| compound | symmetry | system | method | remark | result |
|---|---|---|---|---|---|
| Al<sub>0.5</sub>Pd<sub>0.5</sub>F<sub>3</sub> | R-3c | randomly substituted solid solution | r2SCAN | - | atomic volume 11.6 Å³/atom |
| cubic CoO<sub>6</sub>Sr<sub>2</sub>Ta | Fm-3m | antisite Co on the Ta sublattice (Co<sub>Ta</sub>) | r2SCAN with HSE06 band edges | further charges may be stable | number of singly occupied orbitals in the 0 charge state 0.00; number of singly occupied orbitals in the -1 charge state 5; number of singly occupied orbitals in the -2 charge state 4; number of singly occupied orbitals in the -3 charge state 3 |
| RhAu2Zn3 | P4/mmm | (100) surface, ending in half a plane of Zn over RhAu2 | r2SCAN | - | azimuthally averaged tensile surface stress 2.8 N/m |
| L12 LaSn<sub>3</sub> | Pm-3m | (100) facet, a half layer of Sn termination above LaSn | r2SCAN | - | azimuthally averaged tensile surface stress 1.5 N/m |